Calculated properties

When the reaction C6H15Si* + H2O → C6H16OSi + H* at a full inhibitor layer of butyl(dimethylamino)dimethylsilane (bound by SiMe2(nBu)(NMe2) + H* → SiC6H15* + C2H7N; 2.5 per nm²) on non-crystalline HfO2 with 6.7 surface OH groups per square nanometer (1.19 nm² cell, gas at 10 Pa) is calculated with transition-state theory on HSE06-D3(BJ)//r²SCAN+rVV10 (remark: r2SCAN+rVV10 missed its lab check on layers' densities and losses; one patch of a glass that a learned potential made; other bonds change too; the loss may only thin the layer; the saddle may be that of another motion; with estimated vibrations), the log10 of the net rate per site in s⁻¹ at 150 °C, ignoring competing reactions is -7.0, the log10 of the net rate per site in s⁻¹ at 250 °C, ignoring competing reactions is -4.1, the log10 of the net rate per site in s⁻¹ at 350 °C, ignoring competing reactions is -2.5 and the log10 of the net rate per site in s⁻¹ at 450 °C, ignoring competing reactions is -1.8.

We ran transition-state theory on HSE06-D3(BJ)//r²SCAN+rVV10 on the reaction [C2H3O2]* + Ru(acac)2(CO)2 → [C2H3O2]Ru(acac)2(CO)* + CO (Ru(acac)2(CO)2 = bis(acetylacetonato)dicarbonylruthenium) at a full inhibitor layer of acetic acid (bound by AcOH + OH* → C2H3O2* + H2O; 0.7 per nm²) on methylated a-SiO2 representing SiOCH, with surface densities of 2.8 nm⁻² for Si-CH3 and 1.4 nm⁻² for OH (1.45 nm² cell, gas at 10 Pa) (remark: not checked against measurements; crowded by its periodic images; one patch of a glass that a learned potential made; the slab may have a lower form; with estimated vibrations) and found that its log10 of the net rate per site in s⁻¹ at 150 °C, ignoring competing reactions is -24.5, its log10 of the net rate per site in s⁻¹ at 250 °C, ignoring competing reactions is -20.4 and its log10 of the net rate per site in s⁻¹ at 350 °C, ignoring competing reactions is -17.7.

We ran transition-state theory on r²SCAN+rVV10 on the reaction LaCp3 → La(C5H5)2* + C5H5* (LaCp3 = tris(cyclopentadienyl)lanthanum) at a full inhibitor layer of butanethiol (bound by BuSH → C4H9S* + ½ H2; 5.6 per nm²) on bare TiN(100) surface (1.78 nm² cell, gas at 10 Pa) (remark: not checked against measurements; a surface atom is drawn up, over an unknown barrier; from a constrained structure, not a true saddle; its electronic state is in doubt; the final products' energy is unknown; the inhibitors move aside, over an unknown barrier; the reference layer relaxed to a lower form; the top may be a constrained point on the way into the layer; with estimated vibrations) and found that its log10 of the net rate per site in s⁻¹ at 150 °C, ignoring competing reactions is -97.0, its log10 of the net rate per site in s⁻¹ at 250 °C, ignoring competing reactions is -78.7 and its log10 of the net rate per site in s⁻¹ at 350 °C, ignoring competing reactions is -66.2.